crystal	case	theory	remark	result
Zr(NEtMe)4 adsorbed on bare monoclinic ZrO2(-111)	coverage 0.75 per nm², intact	r2SCAN+rVV10	not checked against measurements	adsorption energy (negative if bound) -3.60 eV
CH3 adsorbed on Si-terminated CoSi2(111) with 16.1 × 10¹⁴ atoms/cm² of predeposited Si	1.12 nm² cell	r2SCAN+rVV10//rev-vdW-DF2	the same calculation in rev-vdW-DF2 missed its lab check on clean surfaces	adsorption energy E_ads (negative = bound) -2.76 eV; ΔE_ads relative to the clean surface (positive = weaker adsorption) -0.43 eV
Si(nPr)Cl3 adsorbed on β-Si3N4(0001) with 6.0 NH2 and 6.0 NH per nm²	coverage 0.67 per nm², intact	RPBE-D3//r2SCAN+rVV10	not checked against measurements	adsorption energy (negative if bound) -0.59 eV
Ta(NtBu)(NEt2)3 adsorbed on bare monoclinic HfO2(-111)	coverage 0.57 per nm², intact	ωB97M-V//r2SCAN+rVV10	not checked against measurements	adsorption energy (negative if bound) -3.17 eV
AlH3(NMe3) adsorbed on Ru(0001), with a full layer of H in fcc hollows	coverage 0.99 per nm², intact	rev-vdW-DF2	not checked against measurements	adsorption energy (negative if bound) -1.18 eV
Ta(NMe2)5 adsorbed on amorphous SiO2 with 4.1 OH per nm²	coverage 0.69 per nm², intact	HSE06-D3//r2SCAN+rVV10	the same calculation in r2SCAN+rVV10 missed its lab check; one small patch, and a learned potential made the glass; the surface is metastable, as it has a lower form; at best metastable, as a reacted form is lower in r2SCAN+rVV10	adsorption energy (negative if bound) -1.25 eV
freestanding monolayer h-BN with adsorbed CF2	coverage 0.74 per nm², intact	rev-vdW-DF2//r2SCAN+rVV10	not checked against measurements	adsorption energy (negative if bound) -0.17 eV
H2S adsorbed on amorphous Al2O3 with 7.2 F per nm²	coverage 0.90 per nm², intact	rev-vdW-DF2//r2SCAN+rVV10	not checked against measurements; one small patch, and a learned potential made the glass; the surface is metastable, as it has a lower form; a bond of the surface opens	adsorption energy (negative if bound) -0.86 eV
HCN adsorbed on Si-terminated PtSi(011) (axes b < a < c)	-	optB88-vdW//rev-vdW-DF2	the same calculation in rev-vdW-DF2 missed its lab check	adsorption energy E_ads (negative = bound) -1.15 eV; formation energy referenced to gas-phase CH4, NH3 and H2 1.95 eV
HfCp(NMe2)3 adsorbed on bare W(110)	coverage 0.88 per nm², intact	vdW-DF2	the same calculation in r2SCAN+rVV10 missed its lab check	adsorption energy (negative if bound) -1.30 eV
Co(CO)3(NO) adsorbed on Si(100)-(2×1), with one Cl on each dimer atom	coverage 0.85 per nm², intact	r2SCAN+rVV10	not checked against measurements	adsorption energy (negative if bound) -0.32 eV
WCl5 adsorbed on bare Ir(111)	coverage 0.98 per nm², intact	vdW-DF2	the same calculation in r2SCAN+rVV10 missed its lab check	adsorption energy (negative if bound) -1.86 eV
benzaldehyde adsorbed on bare TiN(100)	coverage 0.86 per nm², intact	r2SCAN+rVV10	this method missed its lab check	adsorption energy (negative if bound) -2.34 eV
COS adsorbed on hydroxylated anatase TiO2(001), with 4.7 terminal OH per nm²	coverage 0.78 per nm², intact	rev-vdW-DF2//r2SCAN+rVV10	not checked against measurements; the real surface's reconstruction is left out	adsorption energy (negative if bound) -0.34 eV
Al(CH3CH(CH3)O)I2 adsorbed at the (110) face of Al3Ti with Al termination	-	optB88-vdW//rev-vdW-DF2	the same calculation in rev-vdW-DF2 missed its lab check	adsorption energy E_ads (negative = bound) -2.96 eV; reaction energy of formation from solid aluminum and the gases CH4, H2O, HI and H2 -3.75 eV
OH on an isolated monolayer of MoS2	coverage 0.72 per nm², intact	rev-vdW-DF2//r2SCAN+rVV10	not checked against measurements	adsorption energy (negative if bound) -0.76 eV
1,2,4-triazole adsorbed on 4H-SiC(0001), with one OH on each top Si atom	coverage 1.02 per nm², intact	rev-vdW-DF2//r2SCAN+rVV10	not checked against measurements; an idealized termination	adsorption energy (negative if bound) -0.54 eV
AlCl adsorbed on Rh(111)	-	RPBE//rev-vdW-DF2	the same calculation in rev-vdW-DF2 missed its lab check	adsorption energy E_ads (negative = bound) -2.87 eV; formation energy (reference species: Al(s), HCl(g), H2(g)) -2.53 eV
trimethylaluminum on Ge(100)(2×1) with each dimer atom capped by one Cl	coverage 0.78 per nm², intact	r2SCAN+rVV10	not checked against measurements; counts from the monomer, though the vapour can be largely dimers; at best metastable, as a reacted form is lower in r2SCAN+rVV10	adsorption energy (negative if bound) -0.40 eV
AlEt3 adsorbed on a free sheet of graphene	coverage 0.77 per nm², intact	r2SCAN+rVV10	not checked against measurements; counts from the monomer, though the vapour can be largely dimers	adsorption energy (negative if bound) -0.69 eV
atomic H adsorbed on bare Cu(111)	coverage 1.14 per nm²	r2SCAN+rVV10	this method missed its lab check	adsorption energy (negative if bound) -2.69 eV; E_ads (vs. ½ H2) -0.36 eV
RuCp2 adsorbed on bare Ni(111)	coverage 1.20 per nm², intact	r2SCAN+rVV10	this method missed its lab check; at best metastable, as a reacted form is lower in r2SCAN+rVV10	adsorption energy (negative if bound) -0.90 eV
AlI adsorbed on Mo(110)	-	optB88-vdW//rev-vdW-DF2	the same calculation in rev-vdW-DF2 missed its lab check	adsorption energy E_ads (negative = bound) -3.08 eV; formation energy (reference species: Al(s), HI(g), H2(g)) -2.76 eV
CH3NCCH2 adsorbate on Si-terminated RhSi(011) with the MnP structure (lattice axes b < a < c)	-	optB88-vdW//rev-vdW-DF2	the same calculation in rev-vdW-DF2 missed its lab check	adsorption energy E_ads (negative = bound) -2.18 eV; formation energy referenced to gas-phase CH4, NH3 and H2 2.84 eV
iPrOH adsorbed on bare rutile SnO2(110)	coverage 0.78 per nm², intact	ωB97M-V//r2SCAN+rVV10	depends on the slab's thickness	adsorption energy (negative if bound) -2.14 eV